Computed values

Cr23C6-type Co23B6, As substituting for Co (As_{Co}) (next to 3 B), 1 in 23 by r2SCAN+rVV10 -> density of states N(E) averaged over approximately E_F ± 0.4 eV 0.839 states/eV per atom, spin polarization near E_F -62.90 %, total magnetization of the cell 33.78 Bohr magnetons, largest on-site spin moment 2.300 Bohr magnetons
D019 Co3Pt in P63/mmc, neutral Co vacancy, 24-atom cell by HSE06 (remark: doubtful: the run may have ended in a false, metastable or unconverged electronic or spin state) -> density of states N(E) averaged over approximately E_F ± 0.4 eV 0.307 states/eV per atom, spin polarization near E_F -42.09 %, total magnetization of the cell 37.44 Bohr magnetons, largest on-site spin moment 2.278 Bohr magnetons
Sr2CaPt7Al2 in R-3m, rhombohedral, Pb substituting for Al (Pb_{Al}), 25% Pb by revTPSS -> density of states N(E) averaged over approximately E_F ± 0.4 eV 0.408 states/eV per atom
Zr4NbN5 in R-3m by mBEEF -> density of states N(E) averaged over approximately E_F ± 0.4 eV 0.335 states/eV per atom
Hf3Cu4Si4 in C2/m, monoclinic by r2SCAN-L -> density of states N(E) averaged over approximately E_F ± 0.4 eV 0.387 states/eV per atom
Ba4Au2O in I4/mmm, tetragonal by revTPSS -> density of states N(E) averaged over approximately E_F ± 0.4 eV 0.824 states/eV per atom
Nb5Mo7Pt2Al2 in Pm, monoclinic, neutral Mo-on-Al antisite (Mo_{Al}) (next to 7 Mo and 5 Nb), 32-atom cell by r2SCAN -> density of states N(E) averaged over approximately E_F ± 0.4 eV 0.834 states/eV per atom
Zn4Al3 in P6_3/m, hexagonal by HSE06 -> density of states N(E) averaged over approximately E_F ± 0.4 eV 0.316 states/eV per atom
6R-TaS2, Pt substituting for Ta (Pt_{Ta}) (site 1 of 2), 1 in 8 by mBEEF -> density of states N(E) averaged over approximately E_F ± 0.4 eV 0.517 states/eV per atom
Rh2ZnPdBi8 in I4/mmm, tetragonal by LDA (remark: doubtful) -> density of states N(E) averaged over approximately E_F ± 0.4 eV 0.379 states/eV per atom
WPt9In2 in P4/mmm, tetragonal by HSE06 -> density of states N(E) averaged over approximately E_F ± 0.4 eV 0.347 states/eV per atom
ZrPd3Ge2 in Pmc2_1, orthorhombic by rMS-RPBEl -> density of states N(E) averaged over approximately E_F ± 0.4 eV 0.551 states/eV per atom